- La4PdNiO8 in No. 12: DFT-PBE (remark: not the ground state) ΔE_f -2.5 eV atom⁻¹
- rutile tin(IV) oxide, +0.8% strain applied along the [001] axis: optB88-vdW E_strain 0.659 meV atom⁻¹, axial stress under uniaxial loading (tensile positive) 1.995 GPa